First-principles data

[r²SCAN+rVV10] CsNaPaCl6 (P-31c) (remark: has imaginary modes; without LO-TO splitting): highest-frequency Γ mode without LO–TO splitting = 299 1/cm